## Mn2Au [P6222, No. 180]
r2SCAN meta-GGA results
ΔH_f: -0.2 eV/atom

## KLiFeSe2 [I-4m2], element: Fe
r²SCAN, harmonic results
lowest Γ-point optical phonon frequency (r2SCAN, negative if imaginary): 79 cm^-1
highest zone-centre mode frequency from r²SCAN, neglecting LO–TO splitting: 387 cm^-1
min. cell-doubling phonon freq. (r2SCAN, imaginary as negative): -24 cm^-1
maximum phonon frequency (r2SCAN): 405 cm^-1